DFT results

RuIrGe$_2$ (Pmc2$_1$) was studied in DFT (r2SCAN), where its average Bader charge of Ru equals -0.27 e, its average Bader charge of Ir equals -0.61 e and its average Bader charge of Ge equals 0.44 e.
Within DFT (r2SCAN), Y3Pd2Ge4 (C2/m) is found to have an average Bader charge of Y of 1.68 e, an average Bader charge of Pd of -0.81 e and an average Bader charge of Ge of -0.85 e.
Within DFT (r2SCAN), Mn$_5$Pd$_6$Ga (Immm) is found to have an average Bader charge of Mn of 0.80 e, an average Bader charge of Pd of -0.73 e and an average Bader charge of Ga of 0.42 e.
HgCdOSe (Pca21) was studied in DFT (r2SCAN), where its average Bader charge of Hg equals 0.56 e, its average Bader charge of Cd equals 1.14 e, its average Bader charge of O equals -1.14 e and its average Bader charge of Se equals -0.56 e.